1. triclinic C₁₄H₁₈Br₂N₂Pd (space group P-1, No. 2): GLLB-SC (remark: doubtful) electron band mass 7.11 m0
2. Mg2Y2O5 (space group P63/mmc), on the lattice of Mg2Sc2O5: HSE06 electron band mass 0.56 m0
3. monoclinic ordered In₀.₁₂₅Al₀.₈₇₅As₀.₈₇₅P₀.₁₂₅ (space group Cm, No. 8), at 6 GPa: r²SCAN (remark: doubtful) electron band mass 0.32 m0
4. rhombohedral LiSc₂BiO₆ (space group R3, No. 146), -2.25% (0001) biaxial strain: GGA-PBEsol electron band mass 0.71 m0
5. triclinic C₃H₆N₈ (space group P-1, No. 2), at 4 GPa: r2SCAN+D3(BJ)-ATM electron band mass 4.51 m0
6. triclinic SnPbCd₂Br₄I₄ (space group P-1, No. 2), +2.25% biaxial strain in (100), no Poisson relaxation: LDA electron band mass 0.35 m0
7. triclinic ordered Zr₀.₅Ti₀.₅S₃ (space group P-1, No. 2): BEEF-vdW electron band mass 0.94 m0
8. monoclinic BaSrGeAs₂ (space group P2₁, No. 4), -0.75% (001) biaxial strain: r²SCAN electron band mass 0.51 m0
9. chalcopyrite CuBSe₂: GGA-PBEsol electron band mass 0.42 m0
10. chalcopyrite CuGaS₂ (space group I-42d, No. 122), uniaxial [110] strain of -3%: PBEsol+D3 electron band mass 0.13 m0 [experiment: unstrained CuGaS2 (I-42d): electron mass = 0.13 m_e (phase-shift-difference)]
11. orthorhombic V₂S₅ (space group Pmmn, No. 59): HISS electron band mass 1.20 m0
12. trigonal Bi₄As₂Se₃ (space group P-3m1, No. 164): r2SCAN+D4 electron band mass 0.11 m0
13. CS2 (space group Pbcn): r2SCAN+D3(BJ) (remark: doubtful) electron band mass 1.38 m0
14. trigonal ordered CsLaTe₀.₅Se₁.₅ (space group P3m1, No. 156), +2% (11-20) biaxial strain: r²SCAN (remark: doubtful) electron band mass 0.62 m0
15. ZrS2 (space group P63mc), +1% biaxial strain in the (0001) plane: HSE06+D3 (remark: doubtful: differences from other cells or methods may come from unequal k-meshes, smearings or other settings) electron band mass 0.77 m0
16. tetragonal BaSr₂Bi₂O₆ (space group I4/mmm, No. 139): LDA electron band mass 0.58 m0
17. rhombohedral ordered Mg₀.₅Hg₀.₅BeTe₂ (space group R3m, No. 160): r²SCAN (remark: doubtful) electron band mass 0.15 m0
18. I3F (space group Cmc21): v2-sregTM (remark: doubtful) electron band mass 0.52 m0
19. rhombohedral Ag₇Zr₆F₃₁ (space group R-3, No. 148), uniaxial [11-20] strain of -1%: GGA-PBEsol electron band mass 0.68 m0
20. C34H20F4O2 (space group P-1): PBEsol+D3(BJ) (remark: doubtful) electron band mass 3.02 m0
21. monoclinic GeF₄ (space group C2/c, No. 15): vdW-DF-cx electron band mass 0.91 m0
22. tetragonal Na₂ZnF₄ (space group I4/mmm, No. 139): GLLB-SC electron band mass 0.64 m0
23. trigonal SnPt₂S₃Se₃ (space group P3m1, No. 156), -2.4% (0001) biaxial strain: rVV10 electron band mass 0.49 m0
24. rhombohedral Sr₃As₂ (space group R-3c, No. 167): HSE06 electron band mass 0.20 m0